According to MACE-MPA-0 (machine-learned potential), ordered CsCuTe₀.₅Se₀.₅ in Pm has a highest zone-centre vibration of the computed cell of 295.7 cm⁻¹ and an energy of mixing from CsCuSe and CsCuTe in the Cmcm structure of 9.055 meV/atom.